crystal & space group & system & method & remark & result \\
\hline
rocksalt titanium mononitride & - & Ru_Ti & r2SCAN & not checked against measurements & one third of the trace of the isotropic elastic dipole tensor, Tr(P)/3 (positive if the defect expands the lattice) 1.3 eV \\
fcc nickel & - & Mg_Ni & RPBE & this method missed its lab check & one third of the trace of the isotropic elastic dipole tensor, Tr(P)/3 (positive if the defect expands the lattice) 5.5 eV \\
zincblende SiGe & F-43m, cubic & P_Ge, ordered phase of the alloy, minimum-energy defect configuration at each q & r2SCAN & not checked against measurements & one third of the trace of the isotropic elastic dipole tensor, Tr(P)/3, in the +1 charge state with the Fermi energy at the valence-band edge (positive if the defect expands the lattice) -2.6 eV \\
B2 ruthenium aluminide & Pm-3m, cubic & Nb_Ru & r2SCAN & not checked against measurements & one third of the trace of the isotropic elastic dipole tensor, Tr(P)/3 (positive if the defect expands the lattice) 10.0 eV \\
MgO & Fm-3m & Mn on Mg's site, in its lowest form at each charge & r2SCAN & the supercell may bias an open shell's anisotropy; not checked against measurements & elastic dipole P at charge 0, with P_ij = P δ_ij (positive for expansion of the host) 3.7 eV \\
fcc gold & - & V_Au & r2SCAN & the same calculation in PBEsol missed its lab check & one third of the trace of the isotropic elastic dipole tensor, Tr(P)/3 (positive if the defect expands the lattice) -6.6 eV \\
rock-salt ZrN & Fm-3m & W on Zr's site & PBEsol & not checked against measurements & one third of the trace of the isotropic elastic dipole tensor, Tr(P)/3 (positive if the defect expands the lattice) -7.4 eV \\
face-centered cubic iridium & - & Cu_Ir & r2SCAN & the same calculation in PBEsol missed its lab check & one third of the trace of the isotropic elastic dipole tensor, Tr(P)/3 (positive if the defect expands the lattice) -4.4 eV \\